r2SCAN+rVV10 gives C7H9NO6S in #2 a 2p orbital population per C atom (occupied states) of 2.7, a normalized first moment of the occupied C 2p projected density of states about the VBM of -4.36 eV, a 1s orbital population per H atom (occupied states) of 0.5, a normalized first moment of the occupied H 1s projected density of states about the VBM of -6.35 eV, a 2p orbital population per O atom (occupied states) of 4.8 and a normalized first moment of the occupied O 2p projected density of states about the VBM of -3.24 eV.